{"compound": "Ba3La3InO9", "space_group": "R3", "method": "HSE06", "theoretical Eg^dir [eV]": 4.250}
{"compound": "Cs2KSbF6", "space_group": "Fm-3m", "method": "r2SCAN", "theoretical Eg^dir [eV]": 4.666}
{"compound": "In4Ga2Se5S", "space_group": "P3m1", "system": "-1.2% uniaxial strain along [1-100]", "method": "HSE06+D3", "theoretical Eg^dir [eV]": 1.436}
{"compound": "Ca3Ga2O6", "space_group": "I4/mmm", "system": "uniaxial strain ∥ [100]: -1%", "method": "GW (G0W0 from PBE)", "theoretical Eg^dir [eV]": 3.995, "median optical excitation energy [eV]": 10.24}
{"compound": "CsMg2Cd2As3", "space_group": "P-4m2", "method": "HSE06", "theoretical Eg^dir [eV]": 1.445, "Hill shear modulus [GPa]": 17.03, "VRH Young's modulus [GPa]": 42.55, "elastic stiffness constant C11 [GPa]": 78.10, "elastic stiffness constant C12 [GPa]": 13.22, "elastic stiffness constant C13 [GPa]": 11.48}
{"compound": "ordered Mg0.2Zn0.8S0.2Se0.8", "space_group": "I-4m2", "method": "evGW0@r2SCAN", "theoretical Eg^dir [eV]": 2.981}
{"compound": "NaHCl2", "space_group": "Pnnm", "system": "under uniaxial strain of +4.5% in the [010] direction, other dimensions fixed", "method": "DD-PBE0", "theoretical Eg^dir [eV]": 8.741}
{"compound": "Al2OTe2", "space_group": "Imm2", "method": "r2SCAN", "theoretical Eg^dir [eV]": 2.827}
{"compound": "CaHfPb2O6", "space_group": "F-43m", "method": "PBEsol", "theoretical Eg^dir [eV]": 2.750}
{"compound": "GaAl5As6", "space_group": "Pmm2", "system": "+1.2% biaxial strain in the (001) plane", "method": "r2SCAN", "theoretical Eg^dir [eV]": 1.642}
{"compound": "Sb2Se2Te", "space_group": "R3m", "system": "[11-20]–[1-100] shear strain: +2.25%", "method": "HSE06+D3", "theoretical Eg^dir [eV]": 0.637, "ΔE vs. the undeformed cell [meV/atom]": 1.267, "shear stress σs [GPa]": 0.721}
{"compound": "Cu2HgGeSeTe3", "space_group": "Cm", "system": "(001) biaxial strain, ε = +1.2%", "method": "HSE06", "remark": "doubtful", "theoretical Eg^dir [eV]": 0.314}
{"compound": "Fr2AsOF5", "space_group": "I4mm", "system": "under uniaxial strain of -2.4% in the [110] direction, other dimensions fixed", "method": "r2SCAN", "theoretical Eg^dir [eV]": 4.091}
{"compound": "ordered SrTe0.75S0.25", "space_group": "Pm-3m", "system": "uniaxial strain ∥ [001]: +2%", "method": "r2SCAN", "theoretical Eg^dir [eV]": 2.293}
{"compound": "Zn3InAlS6", "space_group": "R3", "system": "lattice fixed to that of Zn3InAlSe6", "method": "HSE06", "theoretical Eg^dir [eV]": 2.654, "hole effective mass (harmonic mean over directions) [m0]": 1.027}
{"compound": "Ag2ZnSiO4", "space_group": "Pc", "system": "(010) biaxial strain, ε = +1.5%", "method": "HSE06", "theoretical Eg^dir [eV]": 2.356}